{"compound": "Zr4PtAl", "space_group": "I422", "system": "(332) surface", "method": "r²SCAN", "surface energy [J/m²]": 1.80}
{"compound": "Sc2Pt3Si5", "space_group": "Cmc21", "system": "(010) surface", "method": "RPBE", "adsorption energy of H by RPBE [eV]": -0.03}
{"compound": "Sr3B2S6", "space_group": "R-3c", "method": "HSE06", "calculated least direct gap [eV]": 3.69, "calculated band gap with spin-orbit coupling [eV]": 3.65}
{"compound": "Co14Al", "space_group": "P42/mnm", "system": "He interstitial defect (He(i))", "method": "r²SCAN", "binding energy of one added He atom [eV]": -4.18, "volume that one added He atom takes up [Å³]": 9.0, "change of the cell's net moment with one He atom added [μB]": 0.17}
{"compound": "GaAlN2", "space_group": "Pna21", "method": "r²SCAN+rVV10", "volume [Å³ per atom]": 10.8}
{"compound": "orthorhombic LaYO3", "space_group": "Pnma", "method": "r²SCAN+rVV10", "volume [Å³ per atom]": 15.1}
{"compound": "AgHgSe", "space_group": "C2/m", "method": "the study of doping limits (r²SCAN+rVV10, against HSE06's band edges)", "p-type doping limit above the valence-band top [eV]": 0.18}
{"compound": "LuRh3B", "space_group": "Pm-3m", "system": "(110) face", "method": "GGA-PBEsol", "work function [eV]": 4.28}
{"compound": "CaSb2Te4", "space_group": "R-3m", "method": "HSEsol", "magnetic moment [μB per atom]": 0.00}
{"compound": "TiNb7Si8O32", "space_group": "I-42m", "method": "HSE06", "volume [Å³ per atom]": 10.5}
{"compound": "Ag2MoO4", "space_group": "P-1", "method": "r²SCAN", "bulk modulus [GPa]": 58}
{"compound": "Pd4AuB", "space_group": "C2/c", "system": "(100) face", "method": "r²SCAN", "surface energy [J/m²]": 1.41}
{"compound": "Zr7RuPd16Ga8", "space_group": "Fm-3m", "method": "r²SCAN", "magnetic moment [μB per atom]": 0.05}
{"compound": "ZrV2Se4", "space_group": "Cm", "system": "neutral vacant Se site (Va(Se)), Se-rich", "method": "r²SCAN+rVV10", "formation energy [eV]": 4.13}
{"compound": "LiBe7Sn8As16", "space_group": "I-4", "method": "r²SCANh", "magnetic moment [μB per atom]": 0.00}
{"compound": "AgAsO3", "space_group": "R-3", "method": "evGW0", "calculated band gap [eV]": 2.74}
{"compound": "C40 NbSi2", "space_group": "P6422", "system": "(11-21) face", "method": "r²SCAN", "work function [eV]": 4.32, "experiment": "NbSi2 (P6222): work function 4.34 eV"}
{"compound": "CoIn7Ga8Al16O48", "space_group": "C2", "method": "r²SCAN", "bulk modulus [GPa]": 122}
{"compound": "L12 FePd3", "system": "neutral vacant Fe site (Va(Fe)), Fe-rich", "method": "r²SCAN", "formation energy [eV]": 1.60}
{"compound": "CuZn2GaTe4", "space_group": "I-42m", "method": "HSEsol", "formation energy [eV per atom]": -0.49}
{"compound": "Fe64SnSi63", "space_group": "Pm-3m", "method": "GGA-PBEsol", "formation energy [eV per atom]": -0.59}
{"compound": "Hf5TiC5", "space_group": "C2/m", "method": "r²SCAN", "calculated band gap [eV]": 0.00}
{"compound": "Sr8GaAl11O24Se2", "space_group": "P-4", "system": "(101) surface", "method": "r²SCAN", "remark": "may be polar", "surface energy [J/m²]": 1.26}
{"compound": "CuHg2AlTe4", "space_group": "Pmn21", "method": "the study of doping limits (r²SCAN+rVV10, against HSE06's band edges)", "n-type doping limit below the conduction-band bottom [eV]": 0.42, "p-type doping limit above the valence-band top [eV]": 0.03, "higher doping limit [eV]": 0.42}